gaseous CI2, name: diiodomethylene | ωB97M-V//ωB97X-D3(BJ) | change in the cation's energy on relaxing from the neutral's geometry: -0.66 eV | change in the anion's energy on relaxing from the neutral's geometry: -0.30 eV
Ni in place of one Mo atom 4.1 Å below the Si-terminated Mo3Si(110) surface | rev-vdW-DF2 | height of Ni above the clean surface's top atoms: -4.20 Å | displacement of Ni from the lattice site: 0.14 Å | distance from Ni to the nearest Mo: 2.44 Å | distance from Ni to the nearest Si: 2.59 Å | Bader charge of Ni: -0.22 e | largest displacement of a host atom: 0.08 Å
V<sub>8</sub>N (space group P4<sub>2</sub>/mnm, no. 136), r²SCAN geometry | PBEsol + Boltzmann transport with a constant mean free path (remark: not checked against measurements) | transverse orbital magnetoresistance Δρ/ρ (averaged over three axes, with field times mean free path at 100 T nm): 3.7 % | transverse orbital magnetoresistance Δρ/ρ (averaged over three axes, with field times mean free path at 1000 T nm): 72 % | longitudinal orbital magnetoresistance Δρ/ρ (averaged over three axes, with field times mean free path at 100 T nm): 1.7 % | longitudinal orbital magnetoresistance Δρ/ρ (averaged over three axes, with field times mean free path at 1000 T nm): 26 %
α-cristobalite SiO2(101) with 4.9 NH2 per nm², band of the C-H stretch of CH3 bonded to N (mixed with the antisymmetric C-H stretch of CH3 bonded to C; the higher in wavenumber of 2 such; 2 modes per cell) at the reacting site after the step N-H* + Hf(NEtMe)4 → N-Hf(NEtMe)3* + HNEtMe, 1.6 nm² cell | DFT (PBEsol) (remark: such values missed their lab check in r2SCAN+rVV10; one of several forms of this termination; the product may have lower forms) | harmonic wavenumber (intensity-weighted mean): 3010 cm-1
underdense amorphous InGaZnO<sub>4</sub> of density 5.53 g/cm³, O atom (bonded to 2 In and 1 Zn; 3.07 Å from the defect) at an O vacancy (charge 0; the missing O was bonded to 3 In and 1 Ga; nearest metals In at 1.7 Å, Ga at 1.8 Å, In at 2.4 Å, In at 2.6 Å and Zn at 3.3 Å) | r2SCAN meta-GGA (remark: not checked against measurements; a learned potential made the glass; with the core hole its sign may differ) | initial-state O 1s binding-energy shift (relative to its element's mean in the defect-free film): -0.37 eV | initial-state O 1s binding-energy shift (relative to the same atom without the defect): -0.10 eV
H-terminated Si<sub>0.5</sub>Ge<sub>0.5</sub>(100)-(2×1) (one H per dimer atom), surface Si atom (bonded to H and 2 Ge, and to O of the adsorbate; 0.6 Å above the adsorbate-free surface's top heavy atom) beside reacted O2 (inserted into a surface Si-Si bond), adsorbed at a surface density of 0.82 × 10¹⁴ per cm² | PBEsol ΔSCF on r2SCAN+rVV10 geometries (remark: one random arrangement of the alloy; other products may be lower) | core-level Si 2p3/2 binding energy (from the vacuum level of the adsorbate-free surface, calibrated to one measured line): 104.92 eV | core-level Si 2p3/2 binding-energy shift (relative to the substrate's own line): 0.84 eV
β-Si<sub>3</sub>N<sub>4</sub>(0001) with 6.0 OH/nm² and 6.0 NH/nm², tricarbonyl(cycloheptatriene)molybdenum adsorbed, 10 Pa gas pressure, 1.50 nm² cell | transition-state theory on r2SCAN+rVV10 (remark: not checked against measurements; the slab has a lower form) | log10 of the equilibrium fractional coverage by the intact molecule, ignoring reactions (250 °C): -7.1
H_i defect in amorphous In-Zn oxide, cation ratio In:Zn = 1:3, +1 charge state, OH with O bonded to Zn×3 (1.97/2.07/2.15 Å), d(H···O) = 1.67 Å to the next O | r2SCAN meta-GGA (remark: a learned potential made the glass; this method's wavenumbers just missed their lab check) | harmonic O-H stretch wavenumber: 2916 cm-1 | O-H bond length: 1.006 Å | Bader charge of H: 0.62 e
gas-phase reaction Zr(nBu)(NMe2)3 → Zr(NMe2)3 + nBu | PBE0-D3(BJ) (remark: not checked against measurements) | bond dissociation enthalpy at 298 K: 278.6 kJ/mol | reaction entropy at 298 K and 1 bar: 196 J/(mol K)
N occupying the oxygen site in amorphous 3:2:1 In-Ga-Zn oxide, at an O site originally bonded to Ga at 1.88 Å, Zn at 2.15 Å, In at 2.17 Å, Ga at 2.25 Å | r2SCAN meta-GGA (remark: a learned potential made the glass; not checked against measurements, and a related check on crystals missed; the RPA puts such levels lower in energy; one site in one model) | transition level below conduction band (+1/-1): 1.05 eV
gaseous TiCp(NH2)3⁺, doublet, rearranged, cation of: triamido(cyclopentadienyl)titanium | ωB97X-D3(BJ) | Hirshfeld charge on the Ti atom: 0.48 e | Hirshfeld spin population on the Ti atom: 0.75
a-Al<sub>2</sub>O<sub>3</sub> with an areal fluorine density of 7.2×10¹⁴ cm⁻², reaction AlBr2* + F* + HBr(g) → AlBr3* + HF(g) at a top Al atom (originally bonded to 2 O and 2 F), lateral cell area of 1.11 nm² | rev-vdW-DF2//r2SCAN+rVV10 (remark: not checked against measurements; a state may be metastable; one patch of a glass that a learned potential made; the surface is metastable, as it has a lower form) | reaction energy of the ligand's uptake: 1.52 eV
decomposition of surface-bound RuCl(CO) to surface-bound Ru(CO) and chlorine adatom on Ru(0001) | r2SCAN+rVV10//rev-vdW-DF2 (remark: the same calculation in rev-vdW-DF2 missed its lab check) | activation barrier from the adsorbed reactant: 0.36 eV
Zn(C<sub>3</sub>H<sub>4</sub>N<sub>2</sub>)(OH)(H<sub>2</sub>O)<sub>3</sub>⁺ (aq), trigonal bipyramidal, singlet, ligand bound by 1 ring N, protonated at ring N; ligand, in any protonation state: imidazole | ωB97M-V/SMD//B3LYP-D4 with no outer waters | HOMO energy: -9.376 eV | LUMO energy (may be a diffuse state): 0.491 eV | continuum solvation energy: -325.8 kJ/mol | dipole moment (about the center of mass): 6.69 D
antipolar Pbca HfO<sub>2</sub> (010) slab in vacuum (6 cation layers), reference cell for hkl: 10.0 × 5.2 × 5.0 Å, adsorbate loading per face: 5 H<sub>2</sub>O per 50 Å² | PBEsol on r2SCAN+rVV10 geometries (remark: not checked against measurements) | energy relative to the bulk monoclinic (P21/c) phase and free H2O at 0 K: -41.7 meV per cation | energy of the crystal that it was cut from relative to the bulk monoclinic (P21/c) phase: 42.3 meV per cation
Rh (space group Fm-3m), free-standing 0.67 nm thick (110) film, 5 atomic layers, with 9.8 O atoms/nm² adsorbed in an ordered layer on the top face | r2SCAN meta-GGA (remark: magnetic here, unlike the bulk, perhaps spuriously) | height of O above the film's highest atom: 0.61 Å | shortest distance from adsorbed O to Rh: 1.98 Å
gas-phase ligand-exchange TS for Rh(CH<sub>2</sub>CHCH<sub>2</sub>)(CO)<sub>2</sub> + AlH<sub>3</sub> → RhH(CO)<sub>2</sub> + AlH<sub>2</sub>(CH<sub>2</sub>CHCH<sub>2</sub>), step 1 of the 2-step singlet mechanism | ωB97X-D3(BJ) | Al-C distance (bond that the reaction forms): 2.82 Å | Al-C Mayer bond order (bond that the reaction forms): 0.12
the gas-phase protolysis Ru(CH3)Cp(CO)2 + HCl → RuCpCl(CO)2 + CH4 | PW6B95-D3(BJ)//ωB97X-D3(BJ) (remark: the same calculation in ωB97M-V missed its lab check on activation energies; one step's saddle wasn't found in DFT) | transition-state enthalpy at 298 K (relative to the separated reactants, singlet path, step 1 of 2): 83.0 kJ/mol
Al (space group Fm-3m, no. 225), Ti substituting for Al at the unstable stacking fault for 1/6[11-2] slip on (111) | RPBE on r2SCAN geometries (remark: not checked against measurements) | segregation energy (on the site nearest the fault plane, negative if bound): 0.029 eV
non-crystalline Si<sub>2</sub>N<sub>2</sub>O, one H2 molecule, at one cell's limiting aperture, a ring window of 7 Si, 5 N and 2 O atoms, centered 1.96 Å from the closest atom of the undeformed glass, nearest contact H–O 1.99 Å | PBE0-D3(BJ) on r2SCAN+rVV10 geometries (remark: not checked against measurements; a learned potential made the glass) | barrier to permeation (highest point of the easiest path through the glass, relative to the free gas): 1.06 eV | barrier to diffusion (highest point of the easiest path through the glass, relative to the lowest site): 1.08 eV
electron-impact cracking of AlCl₃(OH₂) gas to AlCl₂(OH₂)⁺ + Cl + 2e⁻ | CCSD(T)//ωB97X-D3(BJ) (remark: not checked against measurements) | thermochemical threshold energy at 0 K: 11.53 eV
clean Si(001)-2×1, band of the Sn-H stretch of SnH3 bonded to Si (the higher in wavenumber of 2 such; one mode per cell) at the reacting site after the step SnH4(g) → SnH3* + H* (at the two atoms of one dimer (bare Si and bare Si)), 2.4 nm² cell | r2SCAN+rVV10 (remark: not checked against measurements; this method's intensities are noisy on Si and Ge, and weak ones by twofold or more; the product may have lower forms) | infrared intensity (per cell, field normal to the surface): 58 km/mol
elementary step CH<sub>3</sub>CC* + * → CH<sub>3</sub>C* + C* on Ir(111) | optB88-vdW//rev-vdW-DF2 (remark: not checked against measurements) | reaction energy (each species adsorbed separately): -0.71 eV
gas-phase dissociative electron attachment e⁻ + Si(OH)(OEt) → Si(OEt)⁻ + OH | PBE0-D3(BJ)//ωB97X-D3(BJ) (remark: not checked against measurements) | thermochemical threshold energy at 0 K: 4.58 eV
CH<sub>3</sub>CH<sub>2</sub>CH<sub>2</sub>CH<sub>3</sub> on the γ-TiAl(110) surface terminated by Al | rev-vdW-DF2 (remark: this method missed its lab check on binding energies) | harmonic free energy of adsorption at 10 Pa (200 °C): 0.77 eV | harmonic free energy of adsorption at 10 Pa (300 °C): 0.99 eV | harmonic free energy of adsorption at 10 Pa (400 °C): 1.21 eV
polar orthorhombic ZrO<sub>2</sub> (space group 29) with cation-site Be at 9.38% and compensating O vacancies on 4.69% of the O sublattice, stress-free, Zr<sub>29</sub>Be<sub>3</sub>O<sub>61</sub> SQS supercell, one configuration | HSE06 hybrid DFT (remark: not checked against measurements; a more distorted form of the stress-free polar phase is lower) | mean optical permittivity: 4.43
gas-phase dissociative ionization e⁻ + PH2(NMe2) → PH(NMe2) + H⁺ + 2 e⁻ | B2GP-PLYP-D3(BJ)//ωB97X-D3(BJ) (remark: not checked against measurements) | thermochemical threshold energy at 0 K: 16.61 eV
protonolysis reaction TaF<sub>5</sub> + (CH<sub>3</sub>)<sub>3</sub>CNH<sub>2</sub> → Ta((CH<sub>3</sub>)<sub>3</sub>CNH)F<sub>4</sub> + HF in the gas phase | PW6B95-D3(BJ)//ωB97X-D3(BJ) (remark: the same calculation in ωB97M-V missed its lab check on activation energies; the saddle lies below the separated products) | activation enthalpy at 298 K (from separated reactants, singlet path): 35.9 kJ/mol
gas-phase reaction GaCl2(NSi2H6) → GaCl2 + NSi2H6, NSi2H6: disilylamido | a collision-limit estimate on PBE0-D3(BJ) (remark: not checked against measurements) | log10 of an upper bound on the high-pressure rate constant in s⁻¹ (200 °C): -20.7 | log10 of an upper bound on the high-pressure rate constant in s⁻¹ (300 °C): -13.7 | log10 of an upper bound on the high-pressure rate constant in s⁻¹ (400 °C): -8.7
Co (space group Fm-3m), B trapped at a vacancy, ferromagnetic, B next to 12 Co, including the vacancy's formation, B taken from α-rhombohedral B | RPBE (remark: not checked against measurements) | solution energy (without zero-point energy): 1.05 eV
zinc-blende InAs, Sn atom occupying an As lattice site (SnAs) | r2SCAN+rVV10 (remark: the spin is unsure) | unpaired electrons (charge 0): 1 | unpaired electrons (charge -1): 0.0
amorphous phase of In-Ga-Zn-O with 5:1:3 cation stoichiometry, 96 O atoms, pristine, quenched model 3 | r2SCAN with semicore states (remark: such values missed their lab check; a learned potential made the glass) | mean size of the quadrupole coupling C_Q of ¹⁷O (over all): 2.91 MHz | mean size of the quadrupole coupling C_Q of ¹⁷O (over the 31 bonded to 3 metals): 4.28 MHz | mean size of the quadrupole coupling C_Q of ¹⁷O (over the 65 bonded to 4 metals): 2.25 MHz